[DFT-r2SCAN] gallium monoarsenide (GaAs) (space group F-43m), P_Ga substitutional defect at a 90° Shockley partial with Ga core, Burgers vector 1/6⟨112⟩, line along ⟨110⟩, glide plane (111), core structure: glide set, with the double-period reconstruction, one defect per 16.0 Å of line: nearest-neighbor distance of P in bulk, q = +2 = 2.39 Å, Löwdin atomic charge on P in the bulk (q = +2) = 0.32 e